{"formula": "Y2NiIrAl", "sg": "Imm2", "xc": "r2SCAN", "compression modulus [GPa]": 113}
{"formula": "LaYRu2Sn2", "sg": "Cm", "xc": "r2SCAN", "11 component of the elastic stiffness tensor in Voigt notation [GPa]": 110, "12 component of the elastic stiffness tensor in Voigt notation [GPa]": 56.6, "13 component of the elastic stiffness tensor in Voigt notation [GPa]": 51.8, "22 component of the elastic stiffness tensor in Voigt notation [GPa]": 141, "23 component of the elastic stiffness tensor in Voigt notation [GPa]": 43.5, "33 component of the elastic stiffness tensor in Voigt notation [GPa]": 147}
{"formula": "SrFe6Ge6", "sg": "P6/mmm", "xc": "r2SCAN", "11 component of the elastic stiffness tensor in Voigt notation [GPa]": 206, "12 component of the elastic stiffness tensor in Voigt notation [GPa]": 64.6, "13 component of the elastic stiffness tensor in Voigt notation [GPa]": 44.8, "33 component of the elastic stiffness tensor in Voigt notation [GPa]": 306, "44 component of the elastic stiffness tensor in Voigt notation [GPa]": 62.6}
{"formula": "Mn2(PO4)Cl", "sg": "Pna21", "xc": "r²SCAN+U", "compression modulus [GPa]": 78}
{"formula": "Sc2AuZn3", "sg": "Fmmm", "xc": "r2SCAN", "shear elastic modulus [GPa]": 51.9, "elastic modulus (E) [GPa]": 132, "Poisson ratio": 0.27, "volumetric mass density [g/cc]": 7.67, "hydrostatic bulk modulus [GPa]": 92.9, "universal elastic anisotropy index": 0.40}
{"formula": "Hf2GaN", "sg": "P63/mmc", "xc": "r2SCAN", "11 component of the elastic stiffness tensor in Voigt notation [GPa]": 316, "12 component of the elastic stiffness tensor in Voigt notation [GPa]": 91.5, "13 component of the elastic stiffness tensor in Voigt notation [GPa]": 111, "33 component of the elastic stiffness tensor in Voigt notation [GPa]": 284, "44 component of the elastic stiffness tensor in Voigt notation [GPa]": 125}
{"formula": "Ca2ThH8", "sg": "Immm", "xc": "r2SCAN", "ΔE(VB1–VB2) [eV]": 0.52}
{"formula": "C12H13ClO", "sg": "Cc", "xc": "r²SCAN+rVV10 shifted to the HSE06 gap", "long-wavelength refractive index": 1.76, "optical permittivity ε_opt": 3.10, "n at 589 nm": 1.83, "optical birefringence (λ → ∞)": 0.328, "double refraction for 589 nm light": 0.410, "Abbe's number": 14}
{"formula": "Ba3Zn9In2", "sg": "Immm", "xc": "r2SCAN", "In 5p electron count per atom (filled states)": 3.2, "E_F-referenced center of mass of the occupied In 5p partial DOS [eV]": -2.78}
{"formula": "Ca6MoO8", "sg": "I4/mmm", "xc": "r²SCAN+U", "slope of E_g versus pressure [meV/GPa]": -9.3, "calculated band gap volume deformation potential [eV]": 1.03, "calculated slope of the minimum direct gap vs. ln(V/V_0) [eV]": 0.94, "log-log slope of magnetic moment versus volume": 0.06, "hydrostatic bulk modulus [GPa]": 111}
{"formula": "K2NdTbSe4", "sg": "P2/m", "xc": "HSE06", "remark": "4f levels left out", "calculated E_g (direct) [eV]": 2.63}
{"formula": "Y3Ag2Sn4", "sg": "C2/m", "xc": "r2SCAN", "ratio of absorption cross-section to particle volume for a small sphere suspended in water at wavelengths of 400 to 700 nm [μm²/μm³]": 12, "ratio of absorption cross-section to particle volume for a small sphere suspended in water at wavelengths of 700 to 1350 nm [μm²/μm³]": 5.0}
{"formula": "LiAc6Si2S14", "sg": "P3", "xc": "r²SCAN+rVV10", "ħω_p [eV]": 0.76, "root-mean-square Fermi velocity [×10⁵ m/s]": 1.07, "product of electrical resistivity ρ and carrier mean free path λ [×10⁻¹⁶ Ω m²]": 100, "minimum plasma frequency [eV]": 0.53, "highest plasma frequency ω_p in any direction [eV]": 1.09, "best-axis ρλ [×10⁻¹⁶ Ω m²]": 52.3}
{"formula": "SrFe2OS2", "sg": "Pmmn", "xc": "r2SCAN", "effective electron mass in the c direction [m_e]": 4.7, "effective electron mass in the a direction [m_e]": 4.8, "b-axis electron effective mass [m_e]": 16}
{"formula": "In3VCl6", "sg": "P21/c", "xc": "r²SCAN+U+rVV10", "site-resolved magnetic moment (V) [Bohr magnetons]": 1.78}
{"formula": "Y2RuSi", "sg": "Amm2", "xc": "r2SCAN", "11 component of the elastic stiffness tensor in Voigt notation [GPa]": 110, "12 component of the elastic stiffness tensor in Voigt notation [GPa]": 72.7, "13 component of the elastic stiffness tensor in Voigt notation [GPa]": 80.9, "22 component of the elastic stiffness tensor in Voigt notation [GPa]": 139, "23 component of the elastic stiffness tensor in Voigt notation [GPa]": 61.0, "33 component of the elastic stiffness tensor in Voigt notation [GPa]": 119}